- clean (0001) facet of Ru, reaction RuO4 → RuO4* (between the inhibitors) at a full inhibitor layer of butanoic acid (bound by nPrCOOH → C4H7O2* + ½ H2; 6.3 per nm²), less one molecule per cell,, cell footprint 1.57 nm², gas pressure set to 10 Pa: transition-state theory on r²SCAN+rVV10 (remark: not checked against measurements; from a constrained structure, not a true saddle; the adsorbed precursor is ionized, so this holds only at about one per cell; the inhibitors move aside, over an unknown barrier; the top may be a constrained point on the way into the layer; with estimated vibrations) log10 of the site-normalised net rate (s⁻¹) at 150 °C, parallel reactions not considered 4.1, log10 of the site-normalised net rate (s⁻¹) at 250 °C, parallel reactions not considered 3.8, log10 of the site-normalised net rate (s⁻¹) at 350 °C, parallel reactions not considered 3.4
- clean (111) facet of Ir, reaction Hf(NMe2)4 → Hf(NMe2)3* + NMe2* (Hf(NMe2)4 = tetrakis(dimethylamido)hafnium), cell footprint 1.02 nm², gas pressure set to 10 Pa: transition-state theory on rev-vdW-DF2//r²SCAN+rVV10 (remark: this method missed its lab check on sticking probabilities; crowded by its periodic images; the product can fall back, so it assumes a further step that takes 1 s; the saddle may be that of another motion; with estimated vibrations) log10 of the site-normalised net rate (s⁻¹) at 150 °C, parallel reactions not considered -3.3, log10 of the site-normalised net rate (s⁻¹) at 250 °C, parallel reactions not considered -2.8, log10 of the site-normalised net rate (s⁻¹) at 350 °C, parallel reactions not considered -2.4, log10 of the site-normalised net rate (s⁻¹) at 450 °C, parallel reactions not considered -2.2
- clean (110) facet of W, dimethylbis(methylcyclopentadienyl)hafnium adsorbed on a full inhibitor layer of bis(dimethylamino)dimethylsilane (bound by SiMe2(NMe2)2 → SiC4H12N* + C2H6N*; 1.3 per nm²), less one molecule per cell,, cell footprint 1.48 nm², gas pressure set to 10 Pa: transition-state theory on r²SCAN+rVV10 (remark: not checked against measurements; the inhibitors move aside, over an unknown barrier; with estimated vibrations) log10(θ) at adsorption-desorption equilibrium for the intact molecule, 250 °C, reactions ignored 0.0
- wurtzite CoO(0001) (5.7 bridging OH/nm²) as oxidised cobalt, relative to amorphous SiO₂ (4.1 OH/nm²), initial uptake of (1-ethyl-1,4-cyclohexadiene)(ethylbenzene)ruthenium with no inhibitor, precursor partial pressure 10 Pa: transition-state theory on optB88-vdW//r²SCAN+rVV10 (no better than guessing on published processes) (remark: r2SCAN+rVV10 missed its lab check on sticking probabilities; first steps on ideal surfaces, not a film's selectivity; one patch of a glass that a learned potential made; the reference surface relaxed to a lower form; the slab has a lower form; this approach missed its lab check on selectivity; this method nearly closes the oxide's gap; uptake on SiO2 is rough; uptake on oxidised Co may be too low) log₁₀ of the uptake-rate ratio of oxidized Co to SiO₂ at 150 °C -3.9
- a-SiO₂ (4.1 OH/nm²), reaction O-[C3H9Si]* + Mn(iPr-amd)2 → O-Mn(iPr-amd)* + [C3H9Si]iPr-amd (Mn(iPr-amd)2 = bis(N,N'-diisopropylacetamidinato)manganese) at a full inhibitor layer of (dimethylamino)trimethylsilane (bound by SiMe3(NMe2) + H* → SiC3H9* + C2H7N; 2.8 per nm²), surface cell area 1.45 nm²: optB88-vdW//r²SCAN+rVV10 (remark: not checked against measurements; a higher saddle may lie on the way; an unconfirmed saddle; one patch of a glass that a learned potential made; the slab has a lower form) ΔETS (vs. separated reactants) 2.21 eV, surface reaction barrier starting from the adsorbed state 3.50 eV
- wz-CoO(0001) with 5.7 bridging OH nm⁻², as a model of the native oxide on cobalt, reaction Ru(tmm)(CO)3 → C7H5O3Ru* + H* (by C-H scission, and then H2O leaves to the gas; Ru(tmm)(CO)3 = tricarbonyl(trimethylenemethane)ruthenium) at a full inhibitor layer of butylphosphonic acid (bound by BuPO3H2 → PC4H10O3* + H*; 2.8 per nm²), less one molecule per cell,, surface cell area 1.40 nm²: r²SCAN+rVV10 (remark: not checked against measurements; from a constrained structure, not a true saddle; the highest top is that of the by-product's leaving; the true top may be higher) ΔETS (vs. separated reactants) 0.83 eV, surface reaction barrier starting from the adsorbed state 1.80 eV, energy of an earlier top, at which the bonds change (relative to the separated reactants) 0.09 eV
- clean (110) facet of Cu, bis(ethylcyclopentadienyl)ruthenium adsorbed on a full inhibitor layer of (dimethylamino)trimethylsilane (bound by SiMe3(NMe2) → SiC5H14N* + ½ H2; 1.9 per nm²), less one molecule per cell,, surface cell area 1.08 nm²: transition-state theory on rev-vdW-DF2//r²SCAN+rVV10 (remark: not checked against measurements; with estimated vibrations) activation energy of non-dissociative desorption at 250 °C (Arrhenius) 1.16 eV, log10[k_des,mol (s⁻¹)] at 150 °C 3.9, log10[k_des,mol (s⁻¹)] at 250 °C 6.5, log10[k_des,mol (s⁻¹)] at 350 °C 8.3
- amorphous HfO2 with 6.7 OH per nm², reaction O-H* + GaMe3 → O-GaMe2* + CH4 (GaMe3 = trimethylgallium) at a full inhibitor layer of butanethiol (bound by BuSH + OH* → C4H9S* + H2O; 3.3 per nm²), 1.19 nm² cell: rev-vdW-DF2//r²SCAN+rVV10 (remark: not checked against measurements; one patch of a glass that a learned potential made) ΔETS (vs. separated reactants) 0.35 eV, surface reaction barrier starting from the adsorbed state 1.18 eV, shift of the transition-state energy by the inhibitor, inhibited less uninhibited surface, each at its best site 0.78 eV, reaction energy from the separated reactants to the adsorbed products -0.86 eV, reaction energy including product desorption, relative to the separated reactants -0.66 eV